First-principles data

The (110) face of beta-Y2Si2O7 (film thickness 10.8 Å) was studied in DFT (PBEsol) (remark: doubtful: it includes the strain energy of another functional's geometry), where its surface energy σ equals 1.04 J m⁻².